crystal; system; functional; remark; result
aqueous cleavage of the Si-N bond of Si(NH2)2F-NHSiH3 (a cluster model of silicon nitride) by water (helped by acetic acid); 3 added explicit waters, c(etchant) = 1 mol/L, along the associative path; ωB97M-V/SMD//B3LYP-D4; "this method missed its lab check; in ωB97M-V/SMD it lies below a neighboring minimum, so is no barrier from that side"; ΔG‡(TS2, H transfer) measured from the separated reactants at 25 °C -4.4 kJ mol⁻¹
α-quartz SiO2(10-10) with 7.6 vicinal silanols per nm²; etch step (*O)3Si(OH) + HF(g) → (*O)3SiF + H2O(g) (HF replacing OH, with a neighbouring group of the surface as the proton's relay), 1.31 nm² cell; r²SCAN+rVV10; -; outward dipole difference per cell, μ_final − μ_initial, between the surfaces after and before the step, with any gaseous product desorbed 0.06 e Å
B at the Σ11 (113)[11̄0] STGB of Ir (fcc); interstitial segregant, 1.17 atoms/nm² of boundary; PBEsol + Landauer transport; "the same calculation in r2SCAN missed its lab check on pure metals' clean boundaries; may not be converged"; "increase in resistance-area product over the clean boundary 0.002 fΩ m²; RA product 0.281 fΩ m²; mean electron reflection probability 36.6 %; Landauer conductance per unit area 1.303 ×10¹⁵ S/m²"
amorphous-phase Nb₂O₅; reaction Nb-O + H2O → Nb-OH + H-O of one molecule with one Nb-O bond, representative scissile bond of 1.91 Å, attacked Nb center 5-fold coordinated by O, departing O 2-fold by Nb with a bond angle of 151°; PBE0-D3(BJ) on r²SCAN+rVV10 geometries; "barely checked against measurements; a learned potential made the glass; other bonds change too; probably about 0.2 eV too low, to judge by coupled cluster on molecules; the search is unsure in glasses with a metal; includes the molecule's move from another atom, where it may react more easily; the attacked bond doesn't fully break"; activation energy Ea from the lowest-energy pre-reaction state at the bond 1.59 eV